Calculations on sodium incorporated on the silicon sublattice (NaSi) in zircon-type HfSiO₄ with DD-RSH-CAM yield a shortest Na–O bond length, q = +3 of 2.14 angstrom, a Na off-site displacement, q = +3 of 1.67 angstrom, a shortest Na–O bond length, q = +2 of 2.03 angstrom, a Na off-site displacement, q = +2 of 1.70 angstrom, a shortest Na–O bond length, q = +1 of 1.99 angstrom and a Na off-site displacement, q = +1 of 1.51 angstrom.